Calculated properties

At the DFT-r2SCAN level, an O vacancy (charge +1; the missing O was bonded to 2 In and 2 Zn; nearest metals Zn at 1.9 Å, In at 2.2 Å, In at 2.3 Å, Zn at 2.5 Å and Zn at 3.2 Å) in a-InGaZnO4 cooled at a rate of 270 × 10¹² K/s (remark: not checked against measurements; a learned potential made the glass; this form is never the stable one in HSE06) shows a standard deviation σ of the entire In, Ga and H hyperfine pattern in ESR of 164.1 mT, an overall ESR hyperfine broadening from In, Ga and H nuclei (standard deviation σ, single dominant nucleus excluded) of 33.3 mT and a participation ratio (PR) of the spin density as a fraction of a roughly 170-atom cell of 0.089.